Co₃CuN in Pm3̄m, #221
functional: r2SCAN
average volume per atom: 10 A^3/atom

MgNi₂Te₃ in P6₃22, #182
functional: r2SCAN
average volume per atom: 21 A^3/atom